First-principles data

amorphous InGaZnO4, In atom (bonded to 6 O; 3.55 Å from the defect) at an O vacancy (charge 0; the missing O was bonded to 3 In and 1 Ga; nearest metals In at 1.8 Å, In at 2.0 Å, In at 2.2 Å, Ga at 2.4 Å and Ga at 3.3 Å) | HSE06 on r2SCAN geometries (remark: such values missed their lab check, which had only other elements; a learned potential made the glass) | ¹¹⁵In NMR quadrupolar coupling parameter C_Q: 230 MHz
amorphous SiO2 with 4.1 OH per nm², inhibitor layer of ethanol (bound by EtOH + OH* → C2H5O* + H2O), 1.45 nm² cell, 0.7 molecules per nm² | r2SCAN+rVV10 (remark: one patch of a glass that a learned potential made; the slab has a lower form; this layer may not form) | mean O–Si bond distance between adsorbate and surface: 1.62 angstrom | average Bader charge on each molecule's largest adsorbed fragment: -0.80 e | supercell dipole moment change from the uninhibited surface, positive when the positive end points to the vacuum: 0.03 e Å
the reaction CH3N(CH3)CH2CHN(CH3)CH3* → CH3N(CH3)CH2CH* + N(CH3)2* on Si-terminated CoSi2(111) | optB88-vdW//rev-vdW-DF2 (remark: the same calculation in rev-vdW-DF2 missed its lab check) | activation energy from the adsorbed reactant: 0.56 eV
oxygen vacancy in TaN(001)/a-Al2O3/TaN(001) stack (+4.8 O/nm²), in the a-Al2O3 dielectric, 3.7 Å from the terminating plane of the electrode at interface 2, first shell of 3 Al, density per area 8.0×10¹³ cm⁻² | HSE (remark: one site in one model) | Bader electrons gained by the electrode from the defect: 0.98 | smallest Al-Al separation across the vacancy: 4.28 angstrom
Ta(NH2)* + CH3OH* formation from Ta(CH3OH)(NH2)* on the (10-11) plane of ε-TaN with a terminating N layer | harmonic transition-state theory on RPBE//rev-vdW-DF2 | base-10 logarithm of the forward reaction rate constant in s⁻¹ at 200 °C: 7.3 | base-10 logarithm of the forward reaction rate constant in s⁻¹ at 300 °C: 8.4 | base-10 logarithm of the forward reaction rate constant in s⁻¹ at 400 °C: 9.3 | log10 of the reverse reaction rate per site in s⁻¹ at unit coverages and 300 °C: 8.5
a vacancy of S beside a vacancy of S across the layer in free-standing monolayer GeS (puckered) | HSE (remark: depends on the cell's size; not checked against measurements) | neutral defect formation energy (α-sulfur reference): 3.57 eV | defect formation energy in the neutral charge state, Ge-rich limit: 2.69 eV | defect formation energy in the neutral charge state, S-rich limit: 3.57 eV
gas-phase dissociative ionization e⁻ + SiH2Me → SiHMe + H⁺ + 2 e⁻ | B2GP-PLYP-D3(BJ)//ωB97X-D3(BJ) (remark: not checked against measurements) | thermodynamic threshold energy at 0 K: 16.47 eV
the gas-phase dissociation Si(OEt)2⁺ → Si(OEt) + OEt⁺ (rearranged) | ωB97M-V//ωB97X-D3(BJ) (remark: not checked against measurements) | ΔE_diss(0 K): 2.67 eV
CH3C(CH3)NH/Rh(111) | rev-vdW-DF2 | adsorption zero-point energy difference, adsorbed minus free state: 0 eV | net charge of the adsorbed species by Bader analysis: -0.27 e | adsorption-induced work function shift Δφ for a surface area of 1.01 nm² per adsorbate: -0.80 eV | highest harmonic wavenumber of the adsorbate: 3265 cm⁻¹
(101) wall between head-to-tail 90° domains in the polar o-phase (Pca21) of Hf0.5Zr0.5O2, a twin that exchanges a and c, by the operation (c,b,a), cations ordered in planes that alternate along b | HSE06 on r2SCAN+rVV10 geometries (remark: not checked against measurements) | calculated band-gap energy (of a single domain, on the supercell's k-mesh): 5.7 eV | calculated band-gap energy (with the walls, on the supercell's k-mesh): 5.6 eV | valence-band edge shift with respect to the single domain: 0.02 eV | Ec − Ec(single domain): -0.04 eV | size of the potential step across the wall: 0.22 eV
Al-substituted Ga0.75Sc0.25N in the zinc blende structure, with an Al cation site fraction of 8.33%, fully relaxed, single Ga32Sc12Al4N48 SQS | r2SCAN+rVV10 | Ga effective coordination number: 4.0 | d_mean(Ga), bond length: 1.958 angstrom | Sc effective coordination number: 4.0 | d_mean(Sc), bond length: 2.069 angstrom | Al effective coordination number: 4.0 | d_mean(Al), bond length: 1.902 angstrom
gas-phase oxygen transfer Rh(acac) + N2O → RhO(acac) + N2, acac: acetylacetonate | transition-state theory with Eckart tunneling on ωB97M-V//ωB97X-D3(BJ) (remark: this method missed its lab check on rates; a ground state's spin is unsure) | decadic logarithm of the fraction of reactive collisions in the infinite-pressure limit at 100 °C: -11.4 | decadic logarithm of the fraction of reactive collisions in the infinite-pressure limit at 200 °C: -10.0 | decadic logarithm of the fraction of reactive collisions in the infinite-pressure limit at 300 °C: -9.1 | decadic logarithm of the fraction of reactive collisions in the infinite-pressure limit at 400 °C: -8.4
removal of NCO from gaseous ZrCl3(NCO) to leave ZrCl3 | r2SCAN-D4//ωB97X-D3(BJ) (remark: not checked against measurements) | D_0: 4.97 eV
H interstitial near the amorphous HfO2/amorphous SiO2 interface, 0.7 Å deep in the amorphous SiO2 measured from interface #2, number of bonds: 1 to O for charge +1 e, 1 to Hf for charge -1 e | HSE (remark: one site in one model; a metastable level; the H stays a proton, with its electrons on the stack's own atoms; its depth differs with its charge; this method missed its lab check; includes rebonding) | vertical transition level relative to the a-HfO2 valence band maximum, q = -1 → 0: 0.44 eV | E_relax after vertical transition (-1 → 0): 1.89 eV | mass-weighted atomic displacement on charge capture or emission, ΔQ (0/-1): 11.6 amu^½ Å
monoclinic Ga2O3, diffusion of Ga-site Zn via Ga vacancies, path: the lowest for long-range travel along one line, charge -4 | r²SCAN (remark: the pair may not be bound; a rival form or path lies close; not checked against measurements) | migration volume (positive if pressure raises the barrier): 1.3 Å3 | slope of migration energy vs. tensile biaxial strain in the (001) plane: 42 meV/% | strain sensitivity of the diffusion (migration) barrier, ∂Em/∂ε, uniaxial stress along [100], tension positive: 100 meV/%
substitutional C on the Se site in a freestanding puckered SnSe monolayer | r2SCAN+rVV10 + SOC (remark: depends on the cell's size; one charge is never the lowest in HSE06 (negative U); such values missed their lab check) | trap level Et − Ev (+1/0): -0.17 eV | trap depth Ec − Et (+1/0): 1.47 eV | vacuum-aligned ε(+1/0): -4.81 eV
pair of neutral Ni and Kr atoms in vacuum, lowest state found, head-on (180° c.m. scattering), c.m. energies | scalar-relativistic r2SCAN (remark: not checked against measurements) | distance of closest approach at 1 eV: 2.010 angstrom | distance of closest approach at 3 eV: 1.745 angstrom | distance of closest approach at 10 eV: 1.498 angstrom | distance of closest approach at 30 eV: 1.265 angstrom | distance of closest approach at 100 eV: 1.008 angstrom | distance of closest approach at 300 eV: 0.799 angstrom
gas-phase reaction Zr(MeCp)(OEt)3 → Zr(MeCp)(OEt)2 + OEt | PBE0-D3(BJ) | Zr-O bond length to the leaving ligand in the reactant: 1.939 angstrom | Σ(Wiberg-Mayer bond orders) to the leaving ligand: 0.96 | relaxed force constant of the dissociating bond: 317 N/m | Bader charge of the leaving ligand in the reactant: -0.66 e | vertical electronic dissociation energy (unrelaxed fragments): 478 kJ/mol
gas-phase reaction Si(CH3)3(N(C(CH3)(NCH(CH3)2))(CH(CH3)2)) → CH3CH(CH3)NC(CH3)NC(CH3)CH3 + SiH(CH3)3 | optB88-vdW//PBE0-D3(BJ) (remark: not checked against measurements) | enthalpy change for the reaction at 298 K: 111.3 kJ/mol
bare (0001)-oriented cobalt surface, ordered monolayer of the sulfonic acid C8H18O3S (R-SO3H → RSO3* + ½ H2, R = octyl), 1-molecule cell, 4.76 molecules/nm² | BEEF-vdW on rev-vdW-DF2 geometries (remark: not checked against measurements) | reaction energy per molecule relative to the uncoated surface and gas-phase molecules (negative = favorable): -1.33 eV | WF of the uncoated surface: 5.14 eV
amorphous mixed oxide of indium, gallium and zinc in the atomic proportions 5:1:6, In atom (bonded to 5 O at 2.08 to 2.15 Å), melt-quench model no. 1, without defects | LAK on r2SCAN geometries (remark: such values missed their lab check, which had only other elements; a learned potential made the glass) | ¹¹⁵In NMR quadrupolar coupling parameter C_Q: 249 MHz
amorphous mixed oxide of indium, gallium and zinc in the atomic proportions 1:1:2, O atom (bonded to 2 In and 3 Zn; to 2 In and 2 Zn without the defect; 3.77 Å from the defect) at interstitial H (charge -1; as H on metal; nearest metals Zn at 1.5 Å, In at 2.0 Å, In at 3.3 Å, Zn at 3.6 Å and In at 3.7 Å) | r²SCAN (remark: such values missed their lab check; a learned potential made the glass; usually not the lowest form at this charge; includes a lasting rearrangement of the glass) | ¹⁷O quadrupolar coupling constant C_Q: 3.45 MHz | asymmetry parameter η of the electric field gradient tensor: 0.41
solid C2H6Cl3NOSi (SMILES CN(C)O[Si](Cl)(Cl)Cl), molecular crystal, space group P21/c, 8 formula units per primitive cell | PBE0-D4//rev-vdW-DF2 (remark: the same calculation in rev-vdW-DF2 missed its lab check on differences between like compounds) | static-lattice sublimation energy: 62.5 kJ/mol | approximate solid-to-gas enthalpy change at 298 K (static energy change − 2RT): 57.5 kJ/mol | change in D4 dispersion energy on sublimation (static, gas minus crystal): 66.3 kJ/mol
F⁻-induced Si–H bond scission in the SiGe model cluster SiH(GeH3)2–H in water, 3 extra explicit H2O, [etchant] = 1 M, associative pathway | ωB97M-V/C-PCM//B3LYP-D4 (remark: this method missed its lab check; the change with temperature is unreliable) | base-10 logarithm of the per-bond Eyring rate in s⁻¹ at 80 °C and an etchant concentration of 1 mol L⁻¹: -6.4